Calculated properties

| crystal | system | functional | remark | result |
|---|---|---|---|---|
| reaction Al(Cp)* → Al* + (Cp)* on Al/Cu-terminated θ-CuAl2(101) | - | harmonic transition-state theory on rev-vdW-DF2 | this method missed its lab check on barriers | log10 k$_{fwd}$ (s⁻¹) at 200 °C 7.2; log10 k$_{fwd}$ (s⁻¹) at 300 °C 8.1; log10 k$_{fwd}$ (s⁻¹) at 400 °C 8.7; 300 °C reverse rate constant per site at unit coverages, log10(k/s⁻¹) 9.5; log10 of the reactive sticking probability at 300 °C 0.0 |
| MoOCl$_{4}$* + SiI$_{3}$* → MoOCl$_{3}$* + SiClI$_{3}$* on the Si-terminated hexagonal MoSi$_{2}$(10$\bar{1}$1) surface | - | harmonic transition-state theory on RPBE//rev-vdW-DF2 | the surface itself rearranges; an adsorbate has partly split; the path may rise further; only an estimate, as no saddle converged; further bonds break past the saddle | log10 of the site-normalized forward rate constant in s⁻¹ at unit coverages, 200 °C -3.1; log10 of the site-normalized forward rate constant in s⁻¹ at unit coverages, 300 °C -0.3; log10 of the site-normalized forward rate constant in s⁻¹ at unit coverages, 400 °C 1.6 |
| the reaction Al(C2H5)Cl2* → Al(C2H5)Cl* + Cl* on Al-terminated NiAl(100) | - | harmonic transition-state theory on RPBE//rev-vdW-DF2 | - | log10 k$_{fwd}$ (s⁻¹) at 200 °C 10.8; log10 k$_{fwd}$ (s⁻¹) at 300 °C 11.2; log10 k$_{fwd}$ (s⁻¹) at 400 °C 11.5; 300 °C reverse rate constant per site at unit coverages, log10(k/s⁻¹) 10.5; log10 of the reactive sticking probability at 300 °C 0.0 |
| reaction Ru(dmbd)(CO)3* → Ru(CH3C(CH2)C(CH2)CH2)(CO)3* + H* on Al-terminated RuAl(100) precovered with 1.9 CH3CH(CH2)CH3 per nm² | 1.61 nm² cell, dmbd: 2,3-dimethylbutadiene | harmonic transition-state theory on optB88-vdW//rev-vdW-DF2 | the same calculation in rev-vdW-DF2 missed its lab check on clean surfaces' barriers; DFT didn't follow the whole path; may be too fast, as any rise to the separated fragments isn't counted | log10 k$_{fwd}$ (s⁻¹) at 200 °C -1.3; log10 k$_{fwd}$ (s⁻¹) at 300 °C 1.0; log10 k$_{fwd}$ (s⁻¹) at 400 °C 2.6 |
| reaction Hf(CH3O)(MeCp)2* → Hf(CH3O)(MeCp)* + (MeCp)* on Hf/N-terminated HfN(100) | - | harmonic transition-state theory on r²SCAN+rVV10//rev-vdW-DF2 | the same calculation in rev-vdW-DF2 missed its lab check on barriers; only an estimate, as no saddle converged | log10 k$_{fwd}$ (s⁻¹) at 200 °C 12.2; log10 k$_{fwd}$ (s⁻¹) at 300 °C 12.4; log10 k$_{fwd}$ (s⁻¹) at 400 °C 12.6; 300 °C reverse rate constant per site at unit coverages, log10(k/s⁻¹) 4.8 |
| cleavage of adsorbed RuCl₄ to adsorbed RuCl₃ plus adsorbed Cl on Ru/Si-terminated CsCl-type RuSi(110) precovered to 16.5 Ru per nm² | 0.97 nm² of surface per periodic cell | harmonic transition-state theory on r²SCAN+rVV10//rev-vdW-DF2 | the same calculation in rev-vdW-DF2 missed its lab check on clean surfaces' barriers; the program warned about an electronic state; an adsorbed state may be short-lived; it may split as it lands; may be too fast, as any rise to the separated fragments isn't counted; may be bound too weakly, as this method favours another spin | log10 k$_{fwd}$ (s⁻¹) at 200 °C 12.0; log10 k$_{fwd}$ (s⁻¹) at 300 °C 12.2; log10 k$_{fwd}$ (s⁻¹) at 400 °C 12.3 |
| the reaction HfCpCl* → HfCl* + (Cp)* on Si-terminated HfSi(210) (axes b < c < a) | - | harmonic transition-state theory on RPBE//rev-vdW-DF2 | a much lower path may exist | log10 k$_{fwd}$ (s⁻¹) at 200 °C -6.3; log10 k$_{fwd}$ (s⁻¹) at 300 °C -2.8; log10 k$_{fwd}$ (s⁻¹) at 400 °C -0.3; 300 °C reverse rate constant per site at unit coverages, log10(k/s⁻¹) 10.7 |
| loss of one H atom from adsorbed C$_{2}$H$_{4}$ to the Si/Ti-terminated Ti$_{5}$Si$_{3}$(0001) surface, leaving CH$_{2}$CH* and H* | - | harmonic transition-state theory on RPBE//rev-vdW-DF2 | the program warned about an electronic state | log10 k$_{fwd}$ (s⁻¹) at 200 °C 4.9; log10 k$_{fwd}$ (s⁻¹) at 300 °C 6.3; log10 k$_{fwd}$ (s⁻¹) at 400 °C 7.3; 300 °C reverse rate constant per site at unit coverages, log10(k/s⁻¹) -1.9; log10 of the reactive sticking probability at 300 °C -1.4 |
| CH$_{3}$CH$_{2}$OH* → CH$_{3}$CHOH* + H* on Mo(110) precovered with 2.9 (CH$_{3}$)$_{3}$CN/nm² | slab area 1.75 × 10⁻¹⁴ cm² per cell | harmonic transition-state theory on r²SCAN+rVV10//rev-vdW-DF2 | the same calculation in rev-vdW-DF2 missed its lab check on clean surfaces' barriers | log10 k$_{fwd}$ (s⁻¹) at 200 °C 5.7; log10 k$_{fwd}$ (s⁻¹) at 300 °C 6.8; log10 k$_{fwd}$ (s⁻¹) at 400 °C 7.6; 300 °C reverse rate constant per site at unit coverages, log10(k/s⁻¹) 1.3 |
| the reaction IrCl(CO)3* → IrCl(CO)2* + CO* on Al/Ir-terminated IrAl(110) precovered with 5.9 CH3 per nm² | 1.02 nm² cell | harmonic transition-state theory on RPBE//rev-vdW-DF2 | may be too fast, as any rise to the separated fragments isn't counted | log10 k$_{fwd}$ (s⁻¹) at 200 °C 8.3; log10 k$_{fwd}$ (s⁻¹) at 300 °C 9.0; log10 k$_{fwd}$ (s⁻¹) at 400 °C 9.6; log10 of the reactive sticking probability at 300 °C, assuming no blocking by the layer -8.5 |
| the reaction H2O* + Br* → HBr* + OH* on Si-terminated Mo5Si3(110) | - | harmonic transition-state theory on r²SCAN+rVV10//rev-vdW-DF2 | the same calculation in rev-vdW-DF2 missed its lab check on barriers; the path's real top is probably higher; only an estimate, as no saddle converged | log10 of the site-normalized forward rate constant in s⁻¹ at unit coverages, 200 °C 3.0; log10 of the site-normalized forward rate constant in s⁻¹ at unit coverages, 300 °C 4.8; log10 of the site-normalized forward rate constant in s⁻¹ at unit coverages, 400 °C 6.0; 300 °C reverse rate constant per site at unit coverages, log10(k/s⁻¹) 12.6 |
| the reaction RuOF4* → RuF4* + O* on Ru(0001) precovered with 7.9 CO per nm² | 1.02 nm² cell | harmonic transition-state theory on rev-vdW-DF2 | this method missed its lab check on clean surfaces' barriers; may be too fast, as any rise to the separated fragments isn't counted | log10 k$_{fwd}$ (s⁻¹) at 200 °C 11.1; log10 k$_{fwd}$ (s⁻¹) at 300 °C 11.4; log10 k$_{fwd}$ (s⁻¹) at 400 °C 11.6; log10 of the reactive sticking probability at 300 °C, assuming no blocking by the layer 0.0 |